According to PBEsol, a Li_{i}^× center in Mg4SnSiO8 (P3m1) (42-atom cell, from the pure elements) has a defect formation enthalpy ΔHf of -0.79 eV.
At the r²SCAN level, a Sn_{Sb} center (site 2 of 5) in In2Ga4PSb5 (P3m1) (20% Sn) shows a cell length a of 4.310 Å, a c-axis lattice parameter of 21.91 Å, an average distance from the dopant site to its 4 nearest neighbors of 2.667 Å and a relative change in volume per atom of -0.278 %.
According to r²SCAN, Fe5GaAl4(110) (P4/mmm) (8.1 Å film) has a net spin moment of 1.21 μ_B/atom.
At the r²SCAN level, a neutral Hf-on-Cu antisite in Hf3AuCu2Zn3 (P31m) (27-atom cell) shows a mean outward relaxation of the nearest neighbours around the defect of 0.105 Å and a maximum host-atom displacement Δr_max of 0.183 Å.